First-principles data

| compound | symmetry | system | theory | remark | result |
|---|---|---|---|---|---|
| Mn2Al | I4/mmm | - | r²SCAN with spin–orbit coupling | - | orbital moments (spins along c, Mn) 0.016 μB; orbital moments (spins along a, Mn) 0.011 μB |
| Mg4PdAg2Au | R-3m | 197Au Mössbauer spectrum | r2SCAN | - | quadrupole splitting (Au) 0.29 mm/s; field gradient Vzz (Au) 2.73 ×10²¹ V/m²; field gradient's asymmetry (Au) 0.00 |
| Sr7Os4O19 | C2/m | - | r2SCAN | - | elastic constant (C15) -0.4 GPa; elastic constant (C25) -1.4 GPa |
| Rb2Hg2CrBr4 | I4/mmm | - | r²SCAN+rVV10 shifted to the HSE06 gap | - | direct absorption at 589 nm 3.2 per μm |
| HfGeTe | P4/nmm | p-type conduction | r²SCAN with spin–orbit coupling | The undoped crystal's own electrons and holes change the coefficient by 10 μV/K or more up to 10²¹ per cm³ at 300 K, up to 10²¹ at 600 K and up to 10²¹ at 900 K, and the second set's often at heavier doping and lower temperature too. Those values, of which some even have their sign reversed, hang on the overlap, and on giving electrons and holes the same relaxation time. r2SCAN can close a real gap. HSE06 gives these bands no gap | Seebeck coefficient at 600 K (doping 1e+18 per cm³) 1 μV/K; Seebeck coefficient at 600 K (doping 1e+19 per cm³) 1 μV/K; Seebeck coefficient at 600 K (doping 1e+20 per cm³) 1 μV/K; Seebeck coefficient at 600 K (doping 1e+21 per cm³) 1 μV/K |
| Ta5W2 | R-3m | - | r2SCAN | - | lowest plasmon 20.83 eV; width of hyperbolic range 0.00 eV |
| Ti3Ge | I-4 | Ti 2p XPS peak, reference: titanium, in space group 194 | r2SCAN | - | binding energy shift -0.16 eV; screening part of the shift 0.04 eV |
| FeNi15Al4 | P4/mmm | - | r²SCAN with spin–orbit coupling | - | orbital moments (spins along c, Fe) 0.050 μB; orbital moments (spins along a, Fe) 0.048 μB |
| Y3Mg3CuAuZn | P-6 | - | r2SCAN | - | lowest plasmon 3.98 eV; width of clear window above plasmon 0.00 eV; width of hyperbolic range 0.00 eV |
| CaS2O7 | P-1 | electrons | HSE06 with spin–orbit coupling | - | Seebeck coefficient at 300 K (doping 1e+21 per cm³) -20 μV/K |
| NaAlP2S6 | Fdd2 | - | r2SCAN | signs depend on the cell's orientation | Pockels coefficient (r42) -0.08 pm/V |
| Cu2MgSn3S8 | R-3m | p-type conduction | HSE06 with spin–orbit coupling | - | Seebeck coefficient at 600 K (doping 1e+18 per cm³) 754 μV/K; Seebeck coefficient at 600 K (doping 1e+19 per cm³) 556 μV/K; Seebeck coefficient at 600 K (doping 1e+20 per cm³) 358 μV/K; Seebeck coefficient at 600 K (doping 1e+21 per cm³) 164 μV/K |